Calculated properties

Ag<sub>5</sub>Cu<sub>2</sub> [C2/m]; PET-OMAD-S (machine-learned potential); V/N: 15.1 A^3/atom
Sc<sub>8</sub>P<sub>3</sub>Te<sub>3</sub>S [R-3m], neutral missing Sc atom (v<sub>Sc</sub>) (5-fold site), 30-atom cell, from the pure elements; r²SCAN; formation energy: 2.15 eV
Zn6S2Se3Te [P-4m2], neutral Zn vacancy (site 2 of 3), 24-atom cell; GGA-PBEsol (remark: doubtful: the cell, or its vacuum, may be too small for this result); theoretical widest band gap in the vicinity of the Fermi level: 0.571 eV; theoretical ε(lowest unoccupied) − ε(highest occupied): 0.571 eV
BaAu<sub>2</sub>SnS<sub>4</sub> [I222], Cl at the S position (Cl<sub>S</sub>), 1 in 16; GGA-PBEsol; total spin moment per cell: 0.992 Bohr magnetons; largest atomic spin magnetic moment: 0.160 Bohr magnetons
ilmenite-type CuVO3 [R-3], Ag substituting for V, 1 in 8; r²SCAN; cell parameter a: 5.000 angstrom; lattice constant c: 13.98 angstrom; mean dopant–neighbour distance over the 3 closest atoms: 2.119 angstrom; relative change in mean atomic volume: 2.369 %
ScMoO<sub>4</sub>F [C2/m], neutral missing O atom (v<sub>O</sub>) (site 2 of 3), 28-atom cell, from the pure elements; GGA-PBEsol; formation energy: 5.44 eV
Pu2C3-type Gd<sub>2</sub>C<sub>3</sub>, Ba at the Gd position (Ba<sub>Gd</sub>), 12.5% Ba; HSE; density of states within about 0.4 eV of the Fermi energy: 0.292 states/eV per atom; spin polarisation near the Fermi level: -8.16 %; total spin moment per cell: 51.96 Bohr magnetons; largest atomic spin magnetic moment: 7.170 Bohr magnetons
Cu4Zn3 [R-3], Al substituting for Zn, 1 in 12; WC; density of states within about 0.4 eV of the Fermi energy: 0.261 states/eV per atom
ordered BeHg<sub>0.5</sub>Zn<sub>0.5</sub>S<sub>2</sub> [Cm]; HSE; electron effective mass: 0.24 m0
Cr6Rh5Pt [Immm]; PET-OMat-S (machine-learned potential); V/N: 13.2 A^3/atom
tetradymite-type Sb<sub>2</sub>SeTe<sub>2</sub>, Bi at the Se position (Bi<sub>Se</sub>), 1 in 7; rev-vdW-DF2 (remark: doubtful: it includes the strain energy of another functional's geometry); energy of substitution: 1.51 eV
Hf4FeCu3 [Pmmm], Pd substituting for Cu (next to 4 Cu, 2 Fe and 8 Hf), 1 in 12; r²SCAN (remark: doubtful: the cells may differ in a second way, such as a distortion that only some of them made, so their differences needn't come from the stated change); energy of substitution: -1.08 eV